[DFT (LDA)] RbHgBiBr6 (P312), (11-20) surface, 14.6 Å film (remark: doubtful: it includes the strain energy of another functional's geometry): surface energy σ = 0.22 J/m2
[DFT-r2SCAN] Sc2NS (P6_3/mmc), (11-20) surface, 8.3 Å film: surface energy σ = 1.67 J/m2
[SevenNet-l3i5 (machine-learned potential)] Cs3IrF6 (cesium iridium fluoride) (C2/m), (010) surface, 12.8 Å film: surface energy σ = 0.23 J/m2
[PET-OMAD-S (machine-learned potential)] InTa2Se2S2 (Imm2), (100) surface, 6.8 Å film: surface energy σ = 0.99 J/m2
[DFT (LDA)] intermetallic Mg2PdSn2 (I4_1/amd), (101) surface, 9.1 Å film (remark: doubtful: it includes the strain energy of another functional's geometry): surface energy σ = 0.78 J/m2
[r2SCAN+D3(BJ)] ZnGeO3 ilmenite, (10-11) surface, 8.2 Å film: surface energy σ = 1.78 J/m2
[optPBE-vdW] intermetallic Pd2Ga2Al (P-3m1), (10-10) surface, 11.0 Å film (remark: doubtful: it includes the strain energy of another functional's geometry): surface energy σ = 1.35 J/m2
[WC] Ta2NbGe2 (P4/mbm), (100) surface, 3.4 Å film (remark: doubtful: it includes the strain energy of another functional's geometry): surface energy σ = 2.40 J/m2
[DFT-HSE06] BaSi2 (P4332), (001) surface, 5.0 Å film (remark: doubtful: it includes the strain energy of another functional's geometry): surface energy σ = 0.76 J/m2
[DFT-HSE06] intermetallic La8AgGa2 (C2/m), (010) surface, 7.7 Å film (remark: doubtful: it includes the strain energy of another functional's geometry): surface energy σ = 0.78 J/m2
[PET-MAD-S 1.6 (machine-learned potential)] intermetallic Mg5VRh6 (Cmmm), (010) surface, 6.5 Å film: surface energy σ = 1.68 J/m2
[DFT-HSE06] KNaZnSe2 (potassium sodium zinc selenide) (C2/c), (001) surface, 8.1 Å film: surface energy σ = 0.27 J/m2